the aqueous equilibrium [Co(H2O)6]²⁺ + C2H6O2 ⇌ [Co(C2H6O2)(H2O)4]²⁺ + 2 H2O, ligand, in any protonation state: ethylene glycol
functional: ωB97M-V/SMD//B3LYP-D4 with no outer waters
remark: this method missed its lab check; the method's mean absolute error on like measurements is 8.1 log units
log10 of the association constant at 25 °C: 0.7
standard-state reaction Gibbs free energy (25 °C): -4.1 kJ mol⁻¹

O_i in a-InGaZnO4, at a site where it rests at charge 0 as a peroxide ion, with O bonded to Ga at 1.96 Å, Zn at 2.07 Å, In at 2.38 Å, and O bonded to Ga at 2.05 Å, Ga at 2.12 Å, In at 2.38 Å
functional: DFT (r2SCAN)
remark: a learned potential made the glass; not checked against measurements, and a related check on crystals missed; one site in one model; includes a lasting rearrangement of the glass
(2−/0) CTL above the VBM: 0.62 eV

vacant oxygen site near the boundary between (11-20)-oriented ZnO and its amorphous Al2O3 overlayer, 0.5 Å into the ZnO from interface 1, total charge 0, reaction: the O vacancy + H2 → 2 H on its cations
functional: RPBE
remark: one path at one site in one model; the H2 is bound to the site; not checked against measurements
energy change from the isolated neutral site and gaseous H2 to the initial state: 1.18 eV
E_TS relative to neutral site + H2(g): 1.99 eV
final-state energy relative to the isolated neutral site and gas-phase H2: 0.61 eV

isolated Cl⁰–Os⁰ atom pair, lowest electronic state found, head-on collision, vs. center-of-mass energy
functional: scalar-relativistic CCSD(T)
remark: not checked against measurements
turning-point distance for a collision energy of 300 eV: 0.830 Å

VAl3 (001) surface [#139], outer planes as cut: Al2/AlV/Al2/AlV at depths of 0.0/2.1/4.1/6.2 Å, axes: 3.8 × 3.8 × 8.3 Å
functional: RPBE//rev-vdW-DF2
remark: not checked against measurements
WF: 4.2 eV

indium zinc oxide (amorphous, 1 In per 1 Zn), In atom (bonded to 6 O; 3.80 Å from the defect) at an O vacancy (charge +2; the missing O was bonded to 3 In and 1 Zn; nearest metals Zn at 2.1 Å, In at 2.2 Å, In at 2.5 Å, In at 2.7 Å and Zn at 3.4 Å)
functional: LAK on r²SCAN geometries
remark: such values missed their lab check, which had only other elements; a learned potential made the glass
¹¹⁵In nuclear quadrupole coupling constant (C_Q): 187 MHz

substitutional P at the Mo site 4.6 Å below the Si-terminated (10-11) surface of hexagonal MoSi2
functional: BEEF-vdW on rescaled rev-vdW-DF2 geometries
remark: the same calculation in rev-vdW-DF2 missed its lab check on pure metals
formation energy of substitutional P at the Mo site relative to PH3(g) − 3/2 H2(g) and Mo(s): 4.20 eV

CH3OH(ads) → CH2OH(ads) + H(ads) on the Ru(0001) surface
functional: optB88-vdW//rev-vdW-DF2
remark: the same calculation in rev-vdW-DF2 missed its lab check
activation energy from the adsorbed reactant: 0.77 eV
E_TS relative to the gas-phase reactant: -0.01 eV

gaseous Al(tBu)Cl2, name: (tert-butyl)dichloroaluminium
functional: ωB97M-V//ωB97X-D3(BJ)
IP_vert: 9.62 eV
adiabatic ionisation energy: 8.67 eV

isolated In⁰–Os⁰ atom pair, lowest-energy state found, with respect to the isolated atoms
functional: scalar-relativistic Hartree-Fock
remark: not checked against measurements
interaction energy at a separation of 0.9 Å: 456.2 eV
interaction energy at a separation of 1 Å: 288.3 eV

c-BN, Na at the B position
functional: DD-RSH-CAM
remark: this charge state isn't settled
nearest-neighbour Na–N distance, charge state +2: 1.92 Å
off-center distance of the Na dopant, charge state +2: 0.01 Å
nearest-neighbour Na–N distance, charge state +1: 1.89 Å
off-center distance of the Na dopant, charge state +1: 0.08 Å
nearest-neighbour Na–N distance, charge state 0: 1.87 Å
off-center distance of the Na dopant, charge state 0: 0.16 Å

diffusion of the interstitial H along the Σ5 (310)[001] symmetric tilt grain boundary in CsCl-type RhAl
functional: DFT (r2SCAN)
remark: not checked against measurements
migration barrier along [001]: 0.29 eV
migration barrier along [1-30]: 1.21 eV
lowest-direction migration energy relative to bulk: -0.05 eV
migration barrier in the easiest direction minus the bulk's, plus the segregation energy: -1.51 eV

gaseous TaCl5(NHMe2)⁺, doublet, in loosely held pieces, cation of: pentachloro(dimethylamine)tantalum
functional: ωB97X-D3(BJ)
vibrational zero-point energy: 2.671 eV

vacuum-separated Hf0.5Zr0.5O2 (101) slab containing 8 cation layers and constructed from the monoclinic structure (space group P21/c), plane-by-plane Hf/Zr ordering, uncovered surfaces
functional: r²SCAN+rVV10
remark: not checked against measurements
average net cation charge from Bader analysis in cation layer 1 from the surface, mean of both surfaces: 2.55 e
average net cation charge from Bader analysis in cation layer 2 from the surface, mean of both surfaces: 2.65 e
average net cation charge from Bader analysis in cation layer 3 from the surface, mean of both surfaces: 2.66 e
average net cation charge from Bader analysis in cation layer 4 from the surface, mean of both surfaces: 2.66 e

bare (110) face of NiAl, reaction [C6H6N]* + HfCl4 → Cl* + [C6H6N]HfCl3 at a full inhibitor layer of aniline (bound by aniline → C6H6N* + ½ H2; 4.3 per nm²), less one molecule per cell,, 0.92 nm² of surface per supercell
functional: rev-vdW-DF2//r²SCAN+rVV10
remark: not checked against measurements; from a constrained structure, not a true saddle
transition-state energy relative to the separated reactants: -0.07 eV
reaction barrier from the adsorbed state: 0.46 eV

surface step CH2CH* + O* → C2H2* + OH* on the (211) face of iridium
functional: harmonic transition-state theory on r²SCAN+rVV10//rev-vdW-DF2
remark: the same calculation in rev-vdW-DF2 missed its lab check on barriers
log10 of the forward rate constant in s⁻¹ at 200 °C, per site at unit coverages: -7.4
log10 of the forward rate constant in s⁻¹ at 300 °C, per site at unit coverages: -3.9
log10 of the forward rate constant in s⁻¹ at 400 °C, per site at unit coverages: -1.4
log10 k_b (s⁻¹ per site, unit coverages) at 300 °C: -6.0